Crystal	Method	Nearest-neighbour Ir_ads–Al_surf distance [Å]	Shortest Ir(adsorbate)–Ir(surface) bond length [Å]	d_Ir–C of the adsorbed species [Å]	d_C–O of the adsorbed species [Å]
Ir(CO)₂ on Al/Ir-terminated IrAl(110)	rev-vdW-DF2	2.44	2.81	1.89	1.16